- ScCoSn (Pnma): r²SCAN formation energy -0.45 eV/atom
- Co2MnGe (110) (Fm-3m): r²SCAN surface energy 2.06 J/m2